YPd3S4 (Pm-3n) by DFT (r2SCAN) => compression modulus 116 GPa